Q: What does PBE give for beta-tantalum metal [P42/mnm] ((001)-plane biaxial strain: +1%)?
A: The strain perpendicular to the (001) plane is -0.946 %.

Q: What does PBEsol give for cadmium ferrite (CdFe2O4) [I41/amd] ((001)-plane biaxial strain: -2%)?
A: The strain perpendicular to the (001) plane is 2.680 %.

Q: What does PBE give for In3GaP4 [P-4m2] (-0.8% biaxial strain in the (001) plane)?
A: The strain perpendicular to the (001) plane is 0.793 %.

Task: estimate the PBE result for CaPbTe2 [P4/mmm] ((001)-plane biaxial strain: +0.8%).
Answer: strain perpendicular to the (001) plane -0.184 %

Q: What does PBE give for ordered Hf0.25Zr0.75N [P4/mmm] ((001)-plane biaxial strain: +2.4%)?
A: The strain perpendicular to the (001) plane is -1.074 %.

Task: estimate the PBEsol result for Ba3ZrHf2O9 [P4/mmm] (-0.5% biaxial strain in the (001) plane).
Answer: strain perpendicular to the (001) plane 0.249 %

Task: estimate the PBE result for HgIn2Se4 [I-4] (-0.75% biaxial strain in the (001) plane).
Answer: strain perpendicular to the (001) plane 0.774 %

Q: What does PBE give for Li2PbNAs [P4/mmm] ((001)-plane biaxial strain: +0.5%)?
A: The strain perpendicular to the (001) plane is -0.237 %.

Task: estimate the PBEsol result for L10 AuCu [P4/mmm] (-0.5% biaxial strain in the (001) plane).
Answer: strain perpendicular to the (001) plane 0.734 %

Q: What does PBEsol give for ordered Zr0.75Hf0.25O2 [P-4m2] ((001)-plane biaxial strain: -1%)?
A: The strain perpendicular to the (001) plane is 0.453 %.

Q: What does PBE give for hollandite KIr4O8 [I4/m] ((001)-plane biaxial strain: -1%)?
A: The strain perpendicular to the (001) plane is 0.410 %.

Task: estimate the PBEsol result for β-tin ((001)-plane biaxial strain: -1%).
Answer: strain perpendicular to the (001) plane 0.613 %

Q: What does PBE give for BaPt2S3 [P41212] ((001)-plane biaxial strain: +0.8%)?
A: The strain perpendicular to the (001) plane is -0.666 %.

Task: estimate the r2SCAN result for LaBiAl2O6 [P42/mcm] ((001)-plane biaxial strain: -1%).
Answer: strain perpendicular to the (001) plane 0.863 %

Q: What does PBEsol give for ordered MgS0.5Se0.5 [P-4m2] ((001)-plane biaxial strain: +1%)?
A: The strain perpendicular to the (001) plane is -1.500 %.

Q: What does PBEsol give for NaBiS2 [I41/amd] (+1% biaxial strain in the (001) plane)?
A: The strain perpendicular to the (001) plane is -0.407 %.